Calculated properties

1. Cu<sub>3</sub>Fe<sub>2</sub>O<sub>8</sub> [R3m, rhombohedral]: r²SCAN formation enthalpy -0.92 eV atom⁻¹
2. lead(IV) oxide (PbO<sub>2</sub>) [Pnma, orthorhombic]: r²SCAN+rVV10 net magnetization 0.00 μ_B/atom
3. Cl<sub>6</sub>Na<sub>2</sub>Re [R-3, rhombohedral]: r²SCAN+rVV10 net magnetization 0.00 μ_B/atom
4. CrKNa<sub>2</sub>O<sub>4</sub> [I-42m, tetragonal]: r²SCAN+U mass density 2.83 g/cm³
5. Cr<sub>2</sub>NiS<sub>4</sub> [Fd-3m, cubic]: r²SCAN net magnetization 0.57 μ_B/atom
6. CoLi<sub>3</sub>S<sub>4</sub> [P-43m, cubic]: r²SCAN+rVV10 volume 25.2 Å³/atom
7. Zr2CoGe2 [C2/m]: r²SCAN Fermi-level spin polarization magnitude 0.0 %
8. CsLu<sub>3</sub>O<sub>5</sub> [Cmcm, orthorhombic]: r²SCANh computed E<sub>g</sub>^dir 4.70 eV, mass density 8.75 g/cm³, decomposition energy ΔE<sub>d</sub> (compound minus competing phases) 121 meV/atom